First-principles data

Within LDA, the (100) surface of AlLaO₃ [I4/mcm] (d_slab = 5.4 Å) is found to have a surface energy γ of 1.55 J/m2.
Within PBE, the (001) surface of Sc₄YN₅ [I4/m] (d_slab = 9.2 Å) is found to have a surface energy γ of 1.05 J/m2.
The (110) surface of B2 RuSc (d_slab = 18.2 Å) was studied in PBE, where its surface energy γ equals 1.87 J/m2.
The (100) surface of WTiO₅ [Pmn2₁] (d_slab = 5.7 Å) was studied in r2SCAN (remark: doubtful: it includes the strain energy of another functional's geometry), where its surface energy γ equals 0.74 J/m2.
Within PET-OMat-S (machine-learned potential), the (010) surface of Nb2AsP [Imm2] (6.8 Å film) is found to have a surface energy γ of 2.31 J/m2.
The (112̄0) surface of ordered In₀.₅Ga₀.₅As₀.₅Sb₀.₅ [P3m1] (d_slab = 8.6 Å) was studied in PET-OMat-S (machine-learned potential), where its surface energy γ equals 0.38 J/m2.
The (112̄0) surface of ordered Mg₀.₈Cd₀.₂Se [R3m] (d_slab = 6.4 Å) was studied in PET-MAD-S 1.6 (machine-learned potential), where its surface energy γ equals 0.54 J/m2.
Within PBEsol, the (001) surface of CuNi₃Pt₂ [P2/m] (d_slab = 12.5 Å) (remark: doubtful: it includes the strain energy of another functional's geometry) is found to have a surface energy γ of 2.11 J/m2.
Within LDA, the (11-20) surface of Al5As4Sb [R3m] (8.2 Å film) (remark: doubtful: it includes the strain energy of another functional's geometry) is found to have a surface energy γ of 0.80 J/m2.
Within PBEsol, the (112̄0) surface of GaIn₂PAs₂ [P3m1] (d_slab = 6.2 Å) is found to have a surface energy γ of 0.65 J/m2.
Within MACE-MPA-0 (machine-learned potential), the (11-20) surface of wurtzite GaAs [P63mc] (8.1 Å film) is found to have a surface energy γ of 0.51 J/m2. As measured, GaAs (F-43m) has a surface energy of 0.76 J/m² ((110) face, fracture surface energy).
Within MACE-MPA-0 (machine-learned potential), the (001) surface of Al₄SiO₈ [C2/m] (d_slab = 7.4 Å) is found to have a surface energy γ of 1.37 J/m2.
Within PBEsol, the (112̄0) surface of Ga₂NP [P3m1] (d_slab = 5.3 Å) is found to have a surface energy γ of 0.68 J/m2.
Within PBE, the (100) surface of GeSe₂ [Fdd2] (d_slab = 12.7 Å) is found to have a surface energy γ of 0.25 J/m2.
Within PET-OMat-S (machine-learned potential), the (110) surface of L10 GaMn (d_slab = 11.3 Å) is found to have a surface energy γ of 1.29 J/m2.
The (100) surface of NbTiSi₂ [Immm] (d_slab = 7.1 Å) was studied in PBEsol (remark: doubtful: it includes the strain energy of another functional's geometry), where its surface energy γ equals 2.25 J/m2.
The (010) surface of AlGaInP₃ [Imm2] (d_slab = 7.9 Å) was studied in LDA (remark: doubtful: it includes the strain energy of another functional's geometry), where its surface energy γ equals 0.93 J/m2.
The (100) surface of tetragonal SrTiO3 [I4/mcm] (5.6 Å film) was studied in r2SCAN (remark: doubtful: it includes the strain energy of another functional's geometry), where its surface energy γ equals 1.03 J/m2.
Within r2SCAN, the (110) surface of PbAg [Pm3̄m] (d_slab = 15.5 Å) (remark: doubtful: it includes the strain energy of another functional's geometry) is found to have a surface energy γ of 0.49 J/m2.
The (11-20) surface of Hf3TiC4 [R-3m] (6.4 Å film) was studied in SevenNet-l3i5 (machine-learned potential), where its surface energy γ equals 3.06 J/m2.
Within r2SCAN, the (010) surface of Si2C [C2221] (3.7 Å film) (remark: doubtful: it includes the strain energy of another functional's geometry) is found to have a surface energy γ of 1.03 J/m2.
The (001) surface of ZnSb₂ [Pa3̄] (d_slab = 13.1 Å) was studied in r²SCAN+D4, where its surface energy γ equals 0.42 J/m2.
The (112̄0) surface of ordered In₀.₅Ga₀.₅Bi [R3̄m] (d_slab = 6.4 Å) was studied in PET-MAD-S 1.6 (machine-learned potential), where its surface energy γ equals 0.34 J/m2.
Within MACE-MPA-0 (machine-learned potential), the (110) surface of chalcopyrite GaCuSe₂ (d_slab = 7.9 Å) is found to have a surface energy γ of 0.36 J/m2.
Within LAK, the (11-20) surface of In4GaP3As2 [R3m] (8.3 Å film) (remark: doubtful: it includes the strain energy of another functional's geometry) is found to have a surface energy γ of 0.60 J/m2.
Within LDA, the (100) surface of NiPtSi₂ [Pmn2₁] (d_slab = 5.2 Å) (remark: doubtful: it includes the strain energy of another functional's geometry) is found to have a surface energy γ of 1.92 J/m2.
Within PBEsol, the (001) surface of PdNbSi [Pnma] (d_slab = 14.8 Å) is found to have a surface energy γ of 2.51 J/m2.
Within PET-OMAD-S (machine-learned potential), the (010) surface of orthorhombic ZnSb [Pbca] (3.8 Å film) is found to have a surface energy γ of 0.40 J/m2.
Within LAK, the (0001) surface of beta-Sn₃N₄ [P6₃/m] (d_slab = 6.9 Å) (remark: doubtful: it includes the strain energy of another functional's geometry) is found to have a surface energy γ of 1.79 J/m2.
Within PBE, the (001) surface of TiCr2Si6 [C222] (19.0 Å film) (remark: doubtful) is found to have a surface energy γ of 1.92 J/m2.
Within PBEsol, the (100) surface of ordered W₀.₅Mo₀.₅Si₂ [C2/m] (d_slab = 11.7 Å) is found to have a surface energy γ of 2.73 J/m2.
Within PET-OMAD-S (machine-learned potential), the (001) surface of HfO₂ [Pbca] (d_slab = 15.3 Å) is found to have a surface energy γ of 1.73 J/m2.